Computed values

Compound, Symmetry, Case, Functional, Remark, m_e* [m₀]
MgCN2, R-3m, at 4 GPa, GLLB-SC, doubtful: the differences between the cells may be largely numerical noise or rounding, 1.12
trigonal CsLiZnTe2, P3m1, -, MVS, -, 0.23
monoclinic Be2Si2Bi3Sb, C2, -, HSE06, -, 0.16
tetragonal CsIn4Br5, I4/m, -, rev-vdW-DF2, -, 0.60
trigonal GaAlAsSb, P3m1, -, TASK, -, 0.10
orthorhombic Zr3PbO8, C222, -, revTPSS, -, 1.66
tetragonal Ba2IrH5, I4mm, -, r2SCAN, -, 1.34
tetragonal Rb2Mg2PSb, P4mm, -, WC, -, 0.17
orthorhombic RbH2SeI, Pmma, -, r²SCAN+D3(BJ)-ATM, -, 0.38
orthorhombic Ga2AlAsSb2, Imm2, -, LAK, -, 0.23
Ba3SrBi2In2S10, Cm, -, PBEsol, -, 0.28
Ag2Pb2S3, C2/m, -, MGGAC, -, 0.33